PBEsol ΔSCF on HSE06+D3(BJ) geometries run on monolayer MoS2 capped with amorphous SiO2, O atom (bonded to 1 H at 1.38 Å and 1 Si at 1.55 Å with an angle of 134°; 0.0 Å from the defect's centre; 1.5 Å into the amorphous SiO2 from the interface) at an O dangling bond (backed by one Si) (charge -1; 1.5 Å into the amorphous SiO2 from the interface) in a stack (remark: atoms' shifts narrowly missed their lab check; one small model of the interface) finished: core-level O 1s binding-energy shift (relative to the same atom without the defect) = -4.46 eV, initial-state part of the O 1s shift (relative to the same atom without the defect) = -3.69 eV, final-state (screening) part of the O 1s shift (relative to the same atom without the defect) = -0.77 eV
r2SCAN+rVV10 on r2SCAN geometries run on initially clean a-InGaZnO4 carrying 0.9 HBr per square nanometre, recoil ejection of Br from the surface, Br knocked outward at 0° to the surface normal, no atom higher, 2 Br-Zn bonds to the substrate, 1.16 nm² supercell at 0 K (remark: not checked against measurements; not converged with the k-mesh; a learned potential made the glass) finished: frozen-atom removal energy (to take neutral Br far away with every atom frozen) = 4.43 eV
HSE06 run on α-Al2O3, Pt(i) defect, overall spin moment 0 μB when the defect charge is +4, 1 μB when it is +3 (remark: the same atoms are lower as another defect; an unsure charge correction) finished: transition level above valence band (+4/+3) = 2.17 eV, transition level below conduction band (+4/+3) = 5.94 eV
optB86b-vdW on r2SCAN geometries run on trigonal Ni2Al3 (P-3m1, trigonal), vacancy-mediated palladium diffusion, Ni-site substitutional–vacancy pair, vacancy also on the Ni site (remark: not checked against measurements; the whole cell distorts, so it may depend on the cell's size; activation energies built on it missed their lab check) finished: migration barrier (within the (001) plane) = 2.41 eV, upper bound on the migration barrier (in all three dimensions) = 2.51 eV, top of the highest hop in which the guest moves (above the lowest guest-vacancy pair) = 2.41 eV
optB88-vdW//rev-vdW-DF2 run on the reaction SiI2* → SiI* + I* on Si-terminated Mo5Si3(110) (remark: the same calculation in rev-vdW-DF2 missed its lab check) finished: activation barrier from the adsorbed reactant = 0.32 eV, energy of the transition state relative to the gas-phase reactant = -2.49 eV
HSE06 ΔSCF on r2SCAN geometries run on amorphous InGaZnO_x (In/Ga/Zn molar ratio 2/3/1), Ga atom (with a share of the trapped electrons; neighbours O at 1.87, 1.89 and 1.90 Å; nearest metal Ga at 2.60 Å; 1.55 Å from the defect) at an O vacancy with one H 2.1 Å away (charge -1; as H on metal; the missing O was bonded to 1 In and 2 Ga; the metals nearest to the vacant site are Ga at 1.6 Å, Ga at 1.6 Å, In at 2.3 Å, Ga at 3.5 Å and Ga at 3.8 Å) (remark: not checked against measurements; a learned potential made the glass; metals trap two of the electrons, and in HSE06 such forms are almost never as stable as charge +1; without the cell's charged background, about 0.2 eV higher per unit of positive charge) finished: core-level Ga 2p binding-energy shift (relative to its element's mean in the defect-free film) = -0.45 eV
r²SCAN run on AlAs (F-43m) with 6.25% of the As atoms replaced by Si (1.4×10²¹ cm⁻³), periodic charge-neutral doping, pristine r2SCAN lattice constants, SOC not included (remark: not checked against measurements) finished: number of free holes per dopant = 1
HISS run on monoclinic HfO2 (P21/c), vacancy of O next to interstitial H, on the O site with 3 Hf neighbours at a mean 2.08 Å, net spin 0 μB at charge +1 and 1 μB at charge 0 (remark: one charge is never the lowest (negative U); from an extrapolated curve; such barriers missed their lab check, and real ones can be far lower) finished: classical capture barrier from the configuration-coordinate curves (electron capture at charge +1) = 0.03 eV, Marcus capture barrier (electron capture at charge +1) = 0.04 eV